With r²SCAN+rVV10, we obtain for neutral Va_Se (site 3 of 4) in PbCd5Se6 (R3) (24 atoms per supercell, pure elements as reference) a defect formation energy of 2.67 eV. Calculations on a neutral H interstitial in YPd7Si2 (I4/mmm) (30-atom cell, from the pure elements) with r²SCAN yield a defect formation energy of 0.17 eV. Calculations on neutral Hg_Cd in CdHg4As2I4 (P2_1) (44 atoms per supercell, pure elements as reference) with HSE06 (remark: doubtful: it includes the strain energy of another functional's geometry) yield a defect formation energy of 0.96 eV. With r²SCAN, we obtain for neutral Va_Rh in HfRh2Ga (I4/mmm) (32 atoms per supercell, pure elements as reference) a defect formation energy of 2.28 eV. With LDA, we obtain for neutral Ir_i in Ba2Ir3O8 (C2/m) (26 atoms per supercell, pure elements as reference) (remark: doubtful: it includes the strain energy of another functional's geometry) a defect formation energy of 3.72 eV. Calculations on neutral B_i in V8Zn (I4/mmm) (27-atom supercell, Zn-rich conditions) with MACE-MPA-0 (machine-learned potential) yield a defect formation energy of 0.82 eV. With r²SCAN+D3(BJ), we obtain for neutral O_i in YSc3Al4N8 (Cm) (48 atoms per supercell, pure elements as reference) a defect formation energy of -0.69 eV. With r²SCAN+D3(BJ), we obtain for neutral S_Se in Mo3ReS6Se2 (Pmm2) (24 atoms per supercell, pure elements as reference) (remark: doubtful: the cells may differ in a second way, such as a distortion that only some of them made, so their differences needn't come from the stated change) a defect formation energy of -0.64 eV. With MACE-MPA-0 (machine-learned potential), we obtain for a neutral S interstitial in Sc6Se5S (C2/m) (36-atom cell, from the pure elements) a defect formation energy of 1.64 eV. With PBEsol, we obtain for neutral Ne_i in Y3Si4 (Cmcm) (28-atom supercell, Si-rich conditions) a defect formation energy of 3.56 eV. Calculations on neutral N_B in CsBC4N4 (I4_1/a) (40 atoms per supercell, pure elements as reference) with r²SCAN yield a defect formation energy of 2.91 eV. Calculations on neutral Zr_Hf (site 3 of 3) in Hf6ZrN7 (C2/m) (42 atoms per supercell, pure elements as reference) with HSE06 (remark: doubtful: it includes the strain energy of another functional's geometry) yield a defect formation energy of -0.25 eV. Calculations on a neutral Fe vacancy (site 2 of 3) in Fe5Pt6Ni (Cmmm) (36-atom cell, from the pure elements) with MACE-MPA-0 (machine-learned potential) yield a defect formation energy of 1.36 eV. With optB88-vdW, we obtain for a neutral In vacancy (site 5 of 5) in In5GaPSb5 (Cm) (36-atom cell, from the pure elements) (remark: doubtful: it includes the strain energy of another functional's geometry) a defect formation energy of 1.20 eV. Calculations on a neutral Ta vacancy in MgTaRuCo (F-43m) (32-atom cell, from the pure elements) with PET-OMat-S (machine-learned potential) yield a defect formation energy of 4.24 eV. Calculations on neutral Mg_i in Mg2CdHgTe4 (I-4) (32 atoms per supercell, pure elements as reference) with vdW-DF-cx (remark: doubtful: it includes the strain energy of another functional's geometry) yield a defect formation energy of -0.64 eV.